Within HSE06@PBE, ordered CdS<sub>0.5</sub>Se<sub>0.5</sub> [R3m, No. 160] (+0.5% equibiaxial strain in (0001)) is found to have a calculated bandgap of 1.5 eV.
Within GFN1-xTB (tight binding), ordered Ge<sub>0.2</sub>Si<sub>0.8</sub>C [I-4m2, No. 119] (+1.6% equibiaxial strain in (001)) (remark: doubtful) is found to have a reciprocal of the direction-averaged inverse hole effective mass of 0.708 m_0.
Na<sub>5</sub>CoSO<sub>2</sub> [P4/mmm, No. 123] (under biaxial strain of -1.5% in the (001) plane, other dimensions fixed) was studied in PBE+U, where its magnetic moment per atom equals 0.2 μB/atom.
Within DFT-PBE, lithium ruthenium iridium oxide (Li<sub>4</sub>RuIrO<sub>6</sub>) [C2, No. 5] is found to have a volume per atom of 9 Å3/atom.
LiAsP<sub>3</sub>O<sub>10</sub>H [C2, No. 5] was studied in DFT-PBE, where its electron effective mass m* equals 0.85 m_0.
Within EAM (force field), the Ni-Ti compound NiTi<sub>2</sub> [Fm-3m, No. 225] (constrained to the NiCu<sub>2</sub> lattice) (remark: without LO-TO splitting) is found to have a top zone-centre optical mode of 349 cm^-1.
Within DFT-PBE, ZrGeTe<sub>4</sub> [Cmc2<sub>1</sub>, No. 36] is found to have a calculated minimum direct band gap of 0.537 eV.
LiSbO<sub>2</sub> [P4mm, No. 99] was studied in DFT-r2SCAN, where its calculated bandgap equals 1.6 eV.
Within DFT-PBE, Mg2ZrTiS6 [R3] (-3% uniaxial strain along [11-20]) is found to have a strain energy of 5.129 meV/atom and a uniaxial stress σ (positive in tension) of -2.659 GPa.
Within MACE-MPA-0+D3(BJ) (machine-learned potential), TeO3 [R-3c] (+2.25% shear strain between [0001] and [11-20]) is found to have a strain energy of 2.717 meV/atom and a shear component of the stress tensor of 3.276 GPa.
Within DFT-r2SCAN, nickel gold silicide (NiAuSi<sub>2</sub>) [Pmn2<sub>1</sub>, No. 31] is found to have a calculated bandgap of 0.0 eV.
Within r²SCAN+rVV10, brunogeierite (GeFe<sub>2</sub>O<sub>4</sub>) (NSP calculation) (remark: doubtful: it includes the strain energy of another functional's geometry) is found to have a ΔE relative to the FM-initialized calculation of 1278 meV per Fe atom.
Sn2Si3Ge5 [I-4m2] was studied in vdW-DF, where its formation energy per atom equals 0.1 eV per atom.
Within WC, SnGe [P63mc] is found to have a formation energy per atom of 0.0 eV per atom.
Within DFT-PBEsol, EuGaAl3 [I-4m2] (+2% biaxial strain in the (001) plane) is found to have a largest local magnetic moment (spin contribution) of 6.542 μB, a strain energy of 4.393 meV/atom and an average in-plane stress (tensile positive) of 1.706 GPa.
Within DFT-PBE, Ti<sub>5</sub>C<sub>2</sub>N<sub>3</sub> [I4/mmm, No. 139] is found to have an electronic DOS in a window of about ±0.2 eV centered on the Fermi energy of 0.354 states/eV per atom.